Compound	Space group	System	Theory	Result
LaCu4PO	Cmcm	wavelength: 633, thickness: 10	r2SCAN+rVV10	lowest plasma energy ħω_p over all polarisations 0.29 eV; second-largest principal plasma energy ħω_p as a fraction of the largest 0.90; reflectance at 633 nm 47 %; −Re(ε)/Im(ε) at a wavelength of 633 nm 0.00; L* 74; CIELAB red–green component 0.00
CaTiF₆ (calcium hexafluorotitanate)	R-3, rhombohedral	-	r²SCAN	density 2.51 g cm⁻³; E_coh 5.42 eV per atom